First-principles data

Calculations on rhodium on the gallium site (RhGa) in InGaZnO4 in P2/m (ordered cations, spin moment of 0 μB in the +2 charge state and 1 μB in the +1 charge state) with r²SCAN + one-dimensional multiphonon theory with HSE06 coupling (remark: a lower electronic state was found; one charge would lose its carrier to a band; such values missed their lab check badly, and real capture can be far faster) yield a direct multiphonon capture cross-section at 300 K (hole capture at charge +1) of 2.1e-22 cm².